Relaxed structures from a DFT study of these cases:
- atomic C on the Si/Ti-terminated TiSi(210) surface; axes b < c < a, 1.0 C atoms/nm²
- subsurface interstitial C under the Si/Ti-terminated TiSi(210) surface; axes b < c < a, 1.0 C atoms/nm²
- inward diffusion of C at the Si/Ti-terminated TiSi(210) surface; axes b < c < a, 1.0 C atoms/nm²
- outward diffusion of C at the Si/Ti-terminated TiSi(210) surface; axes b < c < a, 1.0 C atoms/nm²
- the transition state for diffusion of C into the Si/Ti-terminated TiSi(210) surface; axes b < c < a, 1.0 C atoms/nm²

They can include metastable forms, forms that only their symmetry keeps from distorting, and reference structures, such as a clean host or a free molecule. Many lattices were held, and may come from another functional. Learned potentials proposed many of the starting structures, and made any amorphous part.

A slab (1 C, 40 Si and 40 Ti atoms), relaxed in rev-vdW-DF2 with the first 24 atoms held:
81
Lattice="10.9641 0 0 -4.5495 8.8918 0 0 0 24" pbc="T T F"
Si 2.249 3.132 5.5
Si 7.063 4.437 5.5
Si -0.026 7.578 5.5
Si 4.788 8.883 5.5
Ti 0.701 1.08 5.642
Ti 4.493 4.382 5.642
Ti -1.574 5.526 5.642
Ti 2.218 8.828 5.642
Ti 3.853 1.25 6.136
Ti 8.75 2.393 6.136
Ti 1.578 5.696 6.136
Ti 6.475 6.839 6.136
Si 6.18 2.338 6.278
Si 0.03 3.644 6.278
Si 3.905 6.785 6.278
Si -2.245 8.089 6.278
Si -0.157 1.901 7.926
Si 4.657 3.206 7.926
Si -2.432 6.347 7.926
Si 2.382 7.652 7.926
Ti 2.087 3.151 8.068
Ti 6.984 4.295 8.068
Ti -0.188 7.597 8.068
Ti 4.709 8.741 8.068
Ti 1.443 0.028 8.565
Ti 6.354 1.151 8.582
Ti -0.833 4.478 8.553
Ti 4.076 5.594 8.58
Si 3.772 1.11 8.693
Si 8.59 2.407 8.707
Si 1.497 5.559 8.693
Si 6.315 6.85 8.701
Si 8.415 0.677 10.394
Si 2.269 1.976 10.36
Si 6.137 5.116 10.378
Si -0.008 6.434 10.358
Ti -0.305 1.924 10.484
Ti 4.594 3.061 10.499
Ti -2.591 6.362 10.493
Ti 2.316 7.511 10.502
Ti 7.75 3.23 11.001
Ti 1.677 4.383 10.968
Ti 5.473 7.678 10.981
Ti -0.584 8.835 10.967
Si -0.899 4.344 11.081
Si -3.148 8.757 11.119
Si 6.197 1.188 11.159
Si 3.924 5.633 11.155
Si -0.117 0.725 12.71
Si 3.766 3.865 12.766
Si -2.405 5.203 12.75
Si 1.483 8.331 12.781
Ti 2.188 1.814 12.946
Ti -0.073 6.262 12.947
Ti 5.968 5.156 12.994
Ti 8.27 0.757 13.053
Ti -0.643 3.181 13.307
Ti -3.034 7.578 13.421
Ti 5.328 1.973 13.477
Si 1.578 4.36 13.535
Ti 3.06 6.447 13.452
Si -0.756 8.772 13.534
Si 7.583 3.148 13.595
Si 5.336 7.603 13.56
C 9.044 2.377 14.636
Ti -0.318 0.684 15.217
Ti 3.564 3.896 15.28
Ti -2.52 5.037 15.26
Ti 1.271 8.342 15.292
Si 1.293 2.722 15.402
Si -1.021 7.153 15.431
Si 6.121 3.886 15.511
Si 3.859 8.311 15.519
Ti 0.633 5.266 15.642
Ti 2.866 0.786 15.662
Ti 5.561 6.335 15.7
Ti 7.68 1.821 15.947
Si 5.093 1.801 16.149
Si 2.921 6.243 16.131
Si -3.266 7.638 16.079
Si -0.967 3.154 16.155

A slab (1 C, 40 Si and 40 Ti atoms), relaxed in rev-vdW-DF2 with the first 24 atoms held:
81
Lattice="10.9641 0 0 -4.5495 8.8918 0 0 0 24" pbc="T T F"
Si 2.249 3.132 5.5
Si 7.063 4.437 5.5
Si -0.026 7.578 5.5
Si 4.788 8.883 5.5
Ti 0.701 1.08 5.642
Ti 4.493 4.382 5.642
Ti -1.574 5.526 5.642
Ti 2.218 8.828 5.642
Ti 3.853 1.25 6.136
Ti 8.75 2.393 6.136
Ti 1.578 5.696 6.136
Ti 6.475 6.839 6.136
Si 6.18 2.338 6.278
Si 0.03 3.644 6.278
Si 3.905 6.785 6.278
Si -2.245 8.089 6.278
Si -0.157 1.901 7.926
Si 4.657 3.206 7.926
Si -2.432 6.347 7.926
Si 2.382 7.652 7.926
Ti 2.087 3.151 8.068
Ti 6.984 4.295 8.068
Ti -0.188 7.597 8.068
Ti 4.709 8.741 8.068
Ti 1.444 0.029 8.58
Ti 6.348 1.154 8.588
Ti -0.831 4.475 8.576
Ti 4.078 5.594 8.572
Si 3.768 1.112 8.692
Si 8.59 2.41 8.706
Si 1.498 5.556 8.696
Si 6.317 6.853 8.699
Si 8.402 0.684 10.368
Si 2.269 1.972 10.374
Si 6.139 5.12 10.359
Si -0.008 6.42 10.36
Ti -0.31 1.915 10.498
Ti 4.585 3.066 10.493
Ti -2.581 6.367 10.494
Ti 2.316 7.518 10.474
Ti 7.748 3.242 11
Ti 1.69 4.381 10.975
Ti 5.471 7.692 10.975
Ti -0.593 8.83 10.959
Si -0.883 4.317 11.141
Si 3.924 5.635 11.136
Si -3.164 8.767 11.143
Si 6.193 1.221 11.192
Si 1.478 8.31 12.71
Si -0.122 0.78 12.77
Si 3.782 3.863 12.766
Si -2.406 5.209 12.76
Ti 5.982 5.193 12.934
Ti -0.069 6.237 12.937
Ti 8.244 0.71 12.956
Ti 2.228 1.807 12.978
Ti -0.733 3.154 13.443
Ti 3.077 6.432 13.423
Ti -3.009 7.597 13.449
Si 1.551 4.33 13.535
Si 5.362 7.618 13.535
Si -0.731 8.754 13.513
Si 7.643 3.149 13.583
Ti 5.344 1.98 13.715
Ti 1.382 8.197 15.182
Ti -0.155 0.63 15.276
Ti 3.576 4.053 15.26
Si 6.215 4.112 15.346
Ti -2.427 5.111 15.275
Si -0.921 7.147 15.397
Si 3.94 8.406 15.428
Si 1.364 2.702 15.454
Ti 3.306 0.881 15.739
Ti 0.718 5.248 15.703
Ti 5.674 6.488 15.722
C 5.517 1.072 15.845
Ti 7.604 1.872 15.761
Si -0.946 3.133 16.081
Si 3.029 6.332 16.141
Si -3.092 7.704 16.14
Si 5.11 2.595 16.744

A slab (1 C, 40 Si and 40 Ti atoms), relaxed in rev-vdW-DF2 with the first 24 atoms held:
81
Lattice="10.9641 0 0 -4.5495 8.8918 0 0 0 24" pbc="T T F"
Si 2.249 3.132 5.5
Si 7.063 4.437 5.5
Si -0.026 7.578 5.5
Si 4.788 8.883 5.5
Ti 0.701 1.08 5.642
Ti 4.493 4.382 5.642
Ti -1.574 5.526 5.642
Ti 2.218 8.828 5.642
Ti 3.853 1.25 6.136
Ti 8.75 2.393 6.136
Ti 1.578 5.696 6.136
Ti 6.475 6.839 6.136
Si 6.18 2.338 6.278
Si 0.03 3.644 6.278
Si 3.905 6.785 6.278
Si -2.245 8.089 6.278
Si -0.157 1.901 7.926
Si 4.657 3.206 7.926
Si -2.432 6.347 7.926
Si 2.382 7.652 7.926
Ti 2.087 3.151 8.068
Ti 6.984 4.295 8.068
Ti -0.188 7.597 8.068
Ti 4.709 8.741 8.068
Ti 1.442 0.031 8.578
Ti 6.352 1.149 8.575
Ti -0.834 4.475 8.578
Ti 4.079 5.596 8.577
Si 3.768 1.113 8.689
Si 8.59 2.407 8.704
Si 1.497 5.553 8.692
Si 6.317 6.855 8.704
Si 8.409 0.684 10.383
Si 2.265 1.977 10.369
Si 6.143 5.126 10.376
Si -0.006 6.418 10.36
Ti -0.315 1.928 10.499
Ti 4.593 3.063 10.487
Ti -2.582 6.377 10.494
Ti 2.332 7.502 10.464
Ti -0.602 8.828 10.949
Ti 7.753 3.246 10.988
Ti 1.694 4.386 10.972
Ti 5.47 7.692 10.986
Si 6.194 1.197 11.145
Si 3.933 5.633 11.148
Si -3.175 8.781 11.148
Si -0.881 4.326 11.15
Si 1.439 8.262 12.664
Si -0.161 0.799 12.772
Si 3.797 3.853 12.761
Si -2.404 5.261 12.759
Ti 8.169 0.738 13.025
Ti 2.204 1.815 12.965
Ti 5.976 5.195 12.985
Ti -0.072 6.24 12.951
Ti 3.075 6.446 13.432
Ti -3.029 7.627 13.446
Ti 5.433 1.946 13.494
Ti -0.713 3.183 13.481
Si 1.588 4.337 13.538
Si -0.732 8.777 13.514
Si 7.674 3.248 13.563
Si 5.347 7.641 13.561
C 6.904 0.868 15.031
Ti 1.257 8.146 15.178
Ti -0.197 0.707 15.294
Ti 3.673 3.949 15.259
Ti -2.459 5.124 15.282
Si -1.02 7.155 15.436
Si 3.899 8.458 15.437
Si 1.43 2.742 15.454
Si 6.232 4.001 15.499
Ti 3.046 0.818 15.692
Ti 0.737 5.308 15.662
Ti 5.614 6.404 15.703
Ti 8.09 2.176 15.821
Si 3.009 6.311 16.126
Si -3.206 7.697 16.131
Si 5.408 1.807 16.151
Si -0.732 3.31 16.186

A slab (1 C, 40 Si and 40 Ti atoms), relaxed in rev-vdW-DF2 with the first 24 atoms held:
81
Lattice="10.9641 0 0 -4.5495 8.8918 0 0 0 24" pbc="T T F"
Si 2.249 3.132 5.5
Si 7.063 4.437 5.5
Si -0.026 7.578 5.5
Si 4.788 8.883 5.5
Ti 0.701 1.08 5.642
Ti 4.493 4.382 5.642
Ti -1.574 5.526 5.642
Ti 2.218 8.828 5.642
Ti 3.853 1.25 6.136
Ti 8.75 2.393 6.136
Ti 1.578 5.696 6.136
Ti 6.475 6.839 6.136
Si 6.18 2.338 6.278
Si 0.03 3.644 6.278
Si 3.905 6.785 6.278
Si -2.245 8.089 6.278
Si -0.157 1.901 7.926
Si 4.657 3.206 7.926
Si -2.432 6.347 7.926
Si 2.382 7.652 7.926
Ti 2.087 3.151 8.068
Ti 6.984 4.295 8.068
Ti -0.188 7.597 8.068
Ti 4.709 8.741 8.068
Ti 1.444 0.031 8.576
Ti 6.351 1.151 8.573
Ti -0.833 4.475 8.573
Ti 4.077 5.599 8.576
Si 3.77 1.113 8.696
Si 8.592 2.406 8.697
Si 1.497 5.557 8.696
Si 6.317 6.855 8.7
Si 8.414 0.677 10.366
Si 2.266 1.978 10.37
Si 6.138 5.125 10.368
Si -0.008 6.423 10.365
Ti -0.309 1.919 10.497
Ti 4.591 3.065 10.499
Ti -2.584 6.369 10.492
Ti 2.316 7.51 10.492
Ti 7.751 3.24 10.969
Ti 1.689 4.391 10.975
Ti 5.48 7.692 10.979
Ti -0.589 8.831 10.964
Si 6.202 1.194 11.141
Si -0.881 4.323 11.138
Si 3.931 5.646 11.148
Si -3.158 8.771 11.144
Si -2.41 5.211 12.75
Si -0.134 0.772 12.77
Si 3.758 3.884 12.761
Si 1.478 8.332 12.753
Ti 8.254 0.703 12.959
Ti 2.206 1.818 12.964
Ti 5.973 5.16 12.963
Ti -0.071 6.257 12.951
Ti 5.33 2 13.428
Ti -0.718 3.167 13.438
Ti -3.013 7.595 13.436
Si 7.646 3.143 13.53
Si 1.566 4.343 13.549
Ti 3.075 6.459 13.451
Si -0.741 8.786 13.527
Si 5.357 7.606 13.56
Ti -0.216 0.643 15.277
Ti 3.648 3.899 15.277
Ti -2.468 5.081 15.258
Ti 1.284 8.258 15.272
Si 1.362 2.715 15.441
Si 6.22 3.931 15.428
Si -0.994 7.139 15.425
Si 3.888 8.402 15.572
Ti 2.994 0.804 15.704
Ti 7.973 2.003 15.735
Ti 0.695 5.273 15.686
Ti 5.587 6.358 15.702
Si -0.833 3.236 16.131
Si 3.002 6.236 16.113
Si -3.208 7.639 16.106
Si 5.329 1.765 16.183
C 6.846 0.583 16.483

A slab (1 C, 40 Si and 40 Ti atoms), relaxed in rev-vdW-DF2 with the first 24 atoms held:
81
Lattice="10.9641 0 0 -4.5495 8.8918 0 0 0 24" pbc="T T F"
Si 2.249 3.132 5.5
Si 7.063 4.437 5.5
Si -0.026 7.578 5.5
Si 4.788 8.883 5.5
Ti 0.701 1.08 5.642
Ti 4.493 4.382 5.642
Ti -1.574 5.526 5.642
Ti 2.218 8.828 5.642
Ti 3.853 1.25 6.136
Ti 8.75 2.393 6.136
Ti 1.578 5.696 6.136
Ti 6.475 6.839 6.136
Si 6.18 2.338 6.278
Si 0.03 3.644 6.278
Si 3.905 6.785 6.278
Si -2.245 8.089 6.278
Si -0.157 1.901 7.926
Si 4.657 3.206 7.926
Si -2.432 6.347 7.926
Si 2.382 7.652 7.926
Ti 2.087 3.151 8.068
Ti 6.984 4.295 8.068
Ti -0.188 7.597 8.068
Ti 4.709 8.741 8.068
Ti 1.442 0.029 8.583
Ti 6.356 1.148 8.557
Ti -0.837 4.47 8.586
Ti 4.078 5.596 8.574
Si 3.768 1.114 8.685
Si 8.589 2.412 8.721
Si 1.493 5.553 8.687
Si 6.318 6.851 8.712
Si 8.422 0.674 10.381
Si 2.263 1.978 10.363
Si 6.148 5.116 10.389
Si -0.012 6.408 10.358
Ti -0.311 1.918 10.502
Ti 4.582 3.073 10.476
Ti -2.583 6.369 10.508
Ti 2.326 7.498 10.455
Ti -0.605 8.821 10.934
Ti 7.743 3.223 11.05
Ti 1.687 4.394 10.968
Ti 5.481 7.692 11.004
Si 6.2 1.172 11.097
Si 3.935 5.658 11.138
Si -0.892 4.311 11.163
Si -3.164 8.776 11.155
Si 3.736 3.931 12.737
Si 1.446 8.263 12.658
Si -0.145 0.789 12.782
Si -2.401 5.213 12.784
Ti -0.073 6.251 12.947
Ti 8.181 0.702 13.026
Ti 2.198 1.834 12.951
Ti 5.992 5.151 13.022
Ti 5.254 1.993 13.278
Ti -0.731 3.168 13.488
Si 1.561 4.366 13.536
Ti 3.095 6.488 13.451
Ti -2.979 7.616 13.458
Si -0.712 8.784 13.498
Si 5.396 7.628 13.59
Si 7.59 3.157 13.695
C 6.772 1.542 14.539
Ti 3.718 3.984 15.25
Ti 1.474 8.463 15.169
Ti -0.094 0.69 15.298
Ti -2.391 5.097 15.304
Si -0.865 7.217 15.405
Si 1.449 2.782 15.465
Ti 3.066 0.868 15.641
Si 4.061 8.395 15.602
Si 6.299 4.09 15.705
Ti 0.794 5.337 15.68
Ti 5.707 6.446 15.752
Si 5.374 1.941 16.001
Ti 8.093 1.962 15.958
Si 3.068 6.338 16.131
Si -3.082 7.696 16.127
Si -0.743 3.281 16.163
